DFT results

Crystal	System	Method	Remark	E<sub>vac</sub> − E<sub>VBM</sub>(bulk) averaged over both surfaces [eV]
a free-standing (100) film of 6 cation layers cut from polar orthorhombic (Pca21) ZrO2	polar axis c, with 1 × (O replaced by 2 F) on each face per 26 Å² cell	HSE06 on r²SCAN+rVV10 geometries	this method missed its lab check; the k-mesh can miss a band edge	8.98